Calculated properties

| compound | functional | remark | hopping diffusion barrier in the easiest direction [eV] | barrier for exchange with a surface atom [eV] |
|---|---|---|---|---|
| single adatom of Cu on Al(111) with one quarter of its top-layer sites taken by Zn | RPBE | not checked against measurements; the added element's arrangement is assumed | 0.148 | 0.182 |